First-principles data

Th2H2TeSe2 in R-3m was studied in r²SCAN+SOC, where its VB spin splitting equals 0.00 meV, its valence-band spin-splitting coefficient α equals 0.00 eV Å, its SOC-induced conduction-band spin splitting equals 0.00 meV and its k-linear conduction-band spin-splitting coefficient equals 0.00 eV Å.
Within DFT-r2SCAN, Rh5HfGe in P4/mmm, No. 123 is found to have a PDOS(E_F) of hafnium 5d orbitals per eV per atom of Hf of 0.46, a PDOS(E_F) of rhodium 4d orbitals per eV per atom of Rh of 0.75, a PDOS(E_F) of germanium 4s orbitals per eV per atom of Ge of 0.021 and a PDOS(E_F) of germanium 4p orbitals per eV per atom of Ge of 0.29.
Within r²SCAN+U, PbCoSe2O8 in C2/m, No. 12 is found to have an energy above the ground-state hull of 16 meV/atom, a ρ of 5.32 g/cm³ and an energy of formation including the spin-orbit interaction of -1.032 eV per atom.
MoRb6P4 in P6_3mc, No. 186 was studied in r²SCAN+rVV10, where its electron effective mass m_n* (density of states) equals 3.0 mₑ, its effective DOS N_c (T = 300 K) equals 1.3e+20 cm⁻³, its energy distance from the lowest conduction band to the next equals 0.28 eV, its valence-band hole effective mass equals 1.9 mₑ, its DOS effective mass m*_DOS (holes) equals 1.8 mₑ and its N_V (300 K) equals 6.3e+19 cm⁻³.
Cr2Cu5O10 in P-1, No. 2 was studied in r²SCAN+U, where its calculated bandgap energy equals 0.56 eV.
Within DFT-HSE06, C17H13NO2 in P21 is found to have a calculated minimum direct band gap of 2.79 eV and a calculated band gap in the presence of spin-orbit coupling of 2.76 eV.
Tc2AgCsO8 in C2/m, No. 12 was studied in DFT-r2SCAN, where its average QTAIM charge of Cs equals 0.94 e, its average QTAIM charge of Ag equals 0.84 e, its average QTAIM charge of Tc equals 2.57 e and its average QTAIM charge of O equals -0.86 e.
Cs2BaHgSb2 in Pmc21 was studied in r²SCAN+rVV10, where its average QTAIM charge of Cs equals 0.66 e, its average QTAIM charge of Ba equals 1.34 e, its average QTAIM charge of Hg equals -0.33 e and its average QTAIM charge of Sb equals -1.16 e.
Within r²SCAN+rVV10 shifted to the HSE06 gap, C12H14N4O4 in P-1 is found to have a static index of refraction (electronic only) of 1.94, a high-frequency dielectric constant ε_∞ of 3.75, a RI at 589 nm of 2.16, a birefringence Δn at long wavelengths of 0.731, an optical birefringence at 589 nm of 1.086 and an energy at which direct absorption first reaches 1 per micrometre of 2.56 eV.
ScTiIr in P-62m was studied in DFT-r2SCAN, where its electronic density of states N(E_F) with SO coupling equals 1.07 per eV per atom and its cohesion energy calculated with SO coupling equals 5.83 eV per atom.
Within DFT-HSE06, SO3 (sulfur trioxide) in P2_1/c, No. 14 is found to have a calculated bandgap energy of 7.49 eV.
Pu4SrS8 in C2/m, No. 12 was studied in r²SCAN+rVV10, where its J_s equals 0.54 T and its spin polarization P at the Fermi energy equals 100 %.